## Na3BiHg2O6 (C2/m)
HSE06 results
computed VBM–CBM gap: 1.4 eV

## Na2MgHfSe4 (P2/m)
r2SCAN results
computed VBM–CBM gap: 1.3 eV

## HgPdSe2 (C2/m)
HSE06 results
computed VBM–CBM gap: 1.2 eV

## C6H8CdN10S2 (P21/c)
HSE06 results
computed VBM–CBM gap: 5.4 eV